Calculated properties

formula; case; theory; remark; ¹³C isotropic hyperfine parameter a_iso [MHz]; axial component b of the carbon-13 hyperfine tensor (A∥ = a + 2b) [MHz]
4H-SiC; (Ga_Si + v_C) complex, 4H polytype, charge 0, spin 1/2, on the hexagonal site of Si and the quasi-cubic site of C, about Cs symmetry, nucleus: C with 4 Si at 1.88 to 1.91 Å, 1.89 Å from the atom with the most spin; r2SCAN on HSE06 geometries; in a test radical the isotropic part was over 25% off the all-electron value; 26.8; 2.10
cubic diamond (C); (B_C + Be_C) complex, charge 0, spin 1/2, about Cs symmetry, nucleus: C with 4 C at 1.53 to 1.56 Å, 2.43 Å from the atom with the most spin; r2SCAN on HSE06 geometries; "probably depends on the cell's size; in a test radical the isotropic part was over 25% off the all-electron value"; 11.9; 4.10
monoclinic HfO2; (C_O + Sc_Hf) complex, charge +2, spin 1/2, on the O site with 3 Hf at a mean 2.08 Å, about C1 symmetry, nucleus: C with 2 O at 1.37 to 1.42 Å, 2 Hf at 2.29 to 2.44 Å and 1 Sc at 2.65 Å, part of the defect and with the most spin; r2SCAN on HSE06 geometries; in a test radical the isotropic part was over 25% off the all-electron value; 129; 61.4